Simulation summary

According to r2SCAN, Ag$_{5}$Pd$_{5}$Sn$_{2}$ (Pmmm, no. 47) has an electronic density of states near the Fermi level (within about 0.4 eV) of 0.327 states/eV per atom. At the PBEsol level, AlPt$_{2}$ (Pnma, no. 62) (+1% isotropic strain within the (100) plane) shows an electronic density of states near the Fermi level (within about 0.4 eV) of 0.375 states/eV per atom, a strain energy per atom of 3.153 meV/atom and an average in-plane stress (σ$_{xx}$ + σ$_{yy}$)/2 (tensile > 0) of 3.542 GPa. According to PET-MAD-S 1.6 (machine-learned potential), lithium hexafluorostannate (R3, no. 146) (lattice parameters set to Li$_{2}$PbF$_{6}$ values) has an elastic modulus C$_{44}$ of 14.78 GPa, a ν$_{H}$ of 0.218, a longitudinal sound speed in the polycrystalline material of 3.787 km/s, a polycrystalline shear wave velocity of 2.274 km/s and a Debye temperature from elastic constants of 323.6 K. At the WC level, Mn$_{4}$Ni$_{5}$ (I4/mmm, no. 139) (remark: not the ground state) shows a magnetic moment per atom of 1.84 Bohr magnetons per atom. At the PET-OMat-S (machine-learned potential) level, AgCo$_{8}$ (I4/mmm, no. 139) (remark: without LO-TO splitting) shows a highest Γ-point phonon frequency of 306 cm⁻¹. At the DSH level, ordered GaSe$_{0.5}$S$_{0.5}$ (Cm, no. 8) (uniaxially strained by -1% along [100]) (remark: doubtful: the step to a band edge, which was taken from another method's bands, may not hold here) shows a calculated minimum direct energy gap of 3.039 eV. According to PBEsol, O$_{6}$ScSr$_{2}$Ta (P4/mmm, no. 123) (remark: doubtful) has an electron effective mass of 0.43 m₀. At the r2SCAN level, AlIn$_{2}$P$_{3}$ (C2/m, no. 12) shows a calculated VBM–CBM gap of 0.00 eV.